Simulation summary

DFT-HSE06 run on ZrHfO₄ (100) in #119, 6.0 Å thin film finished: EA = 2.32 eV
AM05 run on Co₂CSe (100) in #31, 8.3 Å thin film finished: DOS near EF (about ±0.2 eV) = 0.551 states/eV per atom